First-principles data

amorphous Ti0.65Hf0.35O2; r²SCAN+rVV10 (remark: a learned potential made the glass); mean Born charge (Hf) 5.33 e; mean Born charge (O) -2.58 e; mean Born charge (Ti) 5.08 e
amorphous Zn0.78Ga0.22O1.11; r²SCAN+rVV10 (remark: a learned potential made the glass); mean Born charge (Ga) 2.81 e; mean Born charge (O) -2.02 e; mean Born charge (Zn) 2.08 e
amorphous Si-H-N (34 at.% H and 12 at.% N, balance Si, ρ = 2.168 g/cm³); r²SCAN+rVV10 (remark: a learned potential made the glass); mean Born charge (H) -0.53 e; mean Born charge (N) -2.96 e; mean Born charge (Si) 0.98 e
amorphous Al0.54Y0.24Si0.22O1.61; r²SCAN+rVV10 (remark: a learned potential made the glass); mean Born charge (Al) 2.73 e; mean Born charge (O) -1.88 e; mean Born charge (Si) 3.16 e; mean Born charge (Y) 3.61 e
amorphous Si0.21Se0.21S0.58; r²SCAN+rVV10 (remark: a learned potential made the glass); mean Born charge (S) -0.78 e; mean Born charge (Se) -0.16 e; mean Born charge (Si) 2.35 e
amorphous Zn0.34In0.3Zr0.25Ga0.11O1.455; r²SCAN+rVV10 (remark: a learned potential made the glass); mean Born charge (Ga) 2.98 e; mean Born charge (In) 3.30 e; mean Born charge (O) -2.26 e; mean Born charge (Zn) 2.14 e; mean Born charge (Zr) 4.98 e
amorphous Hf59Si30Zr11 oxide; r²SCAN+rVV10 (remark: a learned potential made the glass); mean Born charge (Hf) 4.80 e; mean Born charge (O) -2.23 e; mean Born charge (Si) 3.58 e; mean Born charge (Zr) 4.89 e
amorphous As0.13Se0.56S0.31; r²SCAN+rVV10 (remark: a learned potential made the glass); mean Born charge (As) 1.64 e; mean Born charge (S) -0.44 e; mean Born charge (Se) -0.14 e
melt-quenched amorphous Si–La–Zr–O (17.8 at.% Si, 13.9 at.% La, 3.9 at.% Zr and 64.3 at.% O); r²SCAN+rVV10 (remark: a learned potential made the glass); mean Born charge (La) 4.07 e; mean Born charge (O) -2.07 e; mean Born charge (Si) 3.24 e; mean Born charge (Zr) 4.73 e
amorphous Sn0.68In0.21Al0.11O1.84; r²SCAN+rVV10 (remark: a learned potential made the glass); mean Born charge (Al) 2.95 e; mean Born charge (In) 3.36 e; mean Born charge (O) -2.07 e; mean Born charge (Sn) 4.08 e
amorphous In0.75Sn0.15Ga0.1O1.57; r²SCAN+rVV10 (remark: a learned potential made the glass); mean Born charge (Ga) 3.01 e; mean Born charge (In) 3.29 e; mean Born charge (O) -2.14 e; mean Born charge (Sn) 4.01 e
amorphous Ta0.66Bi0.14La0.12Zr0.08O2.2; r²SCAN+rVV10 (remark: a learned potential made the glass); mean Born charge (Bi) 4.50 e; mean Born charge (La) 4.49 e; mean Born charge (O) -2.50 e; mean Born charge (Ta) 5.92 e; mean Born charge (Zr) 5.32 e
amorphous Ge0.36Te0.28Se0.36; r²SCAN+rVV10 (remark: a learned potential made the glass); mean Born charge (Ge) 2.23 e; mean Born charge (Se) -1.67 e; mean Born charge (Te) -0.77 e
amorphous Zr0.76Ta0.24O2.12; r²SCAN+rVV10 (remark: a learned potential made the glass); mean Born charge (O) -2.56 e; mean Born charge (Ta) 5.95 e; mean Born charge (Zr) 5.26 e
amorphous Nb0.51Ta0.17Ti0.12Te0.2O2.34; r²SCAN+rVV10 (remark: a learned potential made the glass); mean Born charge (Nb) 6.33 e; mean Born charge (O) -2.50 e; mean Born charge (Ta) 6.46 e; mean Born charge (Te) 4.55 e; mean Born charge (Ti) 5.00 e
amorphous AlMgOxNy (Al:Mg = 80:20, O:N = 91:9); r²SCAN+rVV10 (remark: a learned potential made the glass); mean Born charge (Al) 2.65 e; mean Born charge (Mg) 2.01 e; mean Born charge (N) -2.11 e; mean Born charge (O) -1.86 e
amorphous Hf0.75Al0.25O1.875; r²SCAN+rVV10 (remark: a learned potential made the glass); mean Born charge (Al) 3.04 e; mean Born charge (Hf) 4.84 e; mean Born charge (O) -2.34 e
amorphous Si81Al10B9 oxynitride with 75% N; r²SCAN+rVV10 (remark: a learned potential made the glass); mean Born charge (Al) 2.77 e; mean Born charge (B) 2.10 e; mean Born charge (N) -2.34 e; mean Born charge (O) -2.00 e; mean Born charge (Si) 3.28 e
amorphous Si0.52N0.38O0.1 (ρ = 2.454 g/cm³); r²SCAN+rVV10 (remark: a learned potential made the glass); mean Born charge (N) -2.71 e; mean Born charge (O) -2.17 e; mean Born charge (Si) 2.41 e
amorphous Nb0.35Ti0.07Te0.58O2.175; r²SCAN+rVV10 (remark: a learned potential made the glass); mean Born charge (Nb) 6.36 e; mean Born charge (O) -2.36 e; mean Born charge (Te) 4.42 e; mean Born charge (Ti) 5.52 e
amorphous Si0.49Se0.51; r²SCAN+rVV10 (remark: a learned potential made the glass); mean Born charge (Se) -1.29 e; mean Born charge (Si) 1.34 e
amorphous BSiYOxNy (B:Si:Y = 37:32:31, O:N = 50:50); r²SCAN+rVV10 (remark: a learned potential made the glass); mean Born charge (B) 1.98 e; mean Born charge (N) -2.32 e; mean Born charge (O) -2.05 e; mean Born charge (Si) 3.19 e; mean Born charge (Y) 3.70 e
amorphous Si0.92Ge0.08O2; r²SCAN+rVV10 (remark: a learned potential made the glass; the cells have voids); mean Born charge (Ge) 3.21 e; mean Born charge (O) -1.61 e; mean Born charge (Si) 3.21 e
amorphous Ti0.74Ta0.19Ba0.07O2.025; r²SCAN+rVV10 (remark: a learned potential made the glass); mean Born charge (Ba) 2.98 e; mean Born charge (O) -2.61 e; mean Born charge (Ta) 6.45 e; mean Born charge (Ti) 5.22 e
amorphous Ta0.5Ti0.3Pb0.2O2.05; r²SCAN+rVV10 (remark: a learned potential made the glass); mean Born charge (O) -2.60 e; mean Born charge (Pb) 3.36 e; mean Born charge (Ta) 6.24 e; mean Born charge (Ti) 5.13 e
amorphous In0.61Ge0.25Zr0.14O1.695; r²SCAN+rVV10 (remark: a learned potential made the glass); mean Born charge (Ge) 3.50 e; mean Born charge (In) 3.34 e; mean Born charge (O) -2.13 e; mean Born charge (Zr) 4.96 e
amorphous Zn0.6In0.3W0.1O1.35; r²SCAN+rVV10 (remark: a learned potential made the glass); mean Born charge (In) 3.27 e; mean Born charge (O) -2.11 e; mean Born charge (W) 5.84 e; mean Born charge (Zn) 2.16 e
amorphous SiAlOxNy (Si:Al = 70:30, O:N = 74:26); r²SCAN+rVV10 (remark: a learned potential made the glass); mean Born charge (Al) 2.76 e; mean Born charge (N) -2.10 e; mean Born charge (O) -1.77 e; mean Born charge (Si) 3.18 e
amorphous Sn5Se95; r²SCAN+rVV10 (remark: a learned potential made the glass); mean Born charge (Se) -0.15 e; mean Born charge (Sn) 2.91 e
amorphous Si63Y37 oxide; r²SCAN+rVV10 (remark: a learned potential made the glass); mean Born charge (O) -1.87 e; mean Born charge (Si) 3.25 e; mean Born charge (Y) 3.62 e
amorphous Hf0.62La0.38O1.81; r²SCAN+rVV10 (remark: a learned potential made the glass); mean Born charge (Hf) 4.84 e; mean Born charge (La) 4.25 e; mean Born charge (O) -2.55 e
amorphous Ge0.12Si0.21Te0.38Se0.29; r²SCAN+rVV10 (remark: a learned potential made the glass); mean Born charge (Ge) 1.88 e; mean Born charge (Se) -1.44 e; mean Born charge (Si) 2.17 e; mean Born charge (Te) -0.72 e